{"formula": "zircon-type HfSiO4", "case": "nitrogen in an interstitial position (N_i)", "xc": "r2SCAN with HSE06 band edges", "remark": "a lower state may be missing; such peaks were too low in GaN", "peak emission energy Eem for electron capture at charge 0 (if radiative) [eV]": 2.62}